Calculated properties

Within DFT-PBEsol, Ge2 Zr1 (No. 63) (uniaxially strained by +1.2% along [100]) is found to have a DOS within ~0.2 eV of EF of 0.258 states/eV per atom, a strain energy per atom of 1.196 meV atom⁻¹ and a uniaxial stress (+ tensile, − compressive) of 1.930 GPa.